Calculated properties

1. Cd₃Pd₂ [P-3m1]: LDA lowest Γ-point phonon frequency excluding acoustic modes (imaginary reported as negative) 90.21 1/cm
2. ordered Ta₀.₅Nb₀.₅Mo [Fm-3m]: MACE-MPA-0 (machine-learned potential) lowest Γ-point phonon frequency excluding acoustic modes (imaginary reported as negative) 175.0 1/cm